Computed values

Compound	Method	Remark	Result
gas-phase dissociation SbMe2(NHMe) → SbMe2 + NHMe	r²SCAN-D4//ωB97X-D3(BJ)	not checked against measurements	BDE at 0 K 2.26 eV
Ta(CO)4* → Ta(CO)3* + CO* on TaN(10-11) (ε phase, N-term.)	RPBE//rev-vdW-DF2	-	activation barrier relative to the adsorbed reactant 0.48 eV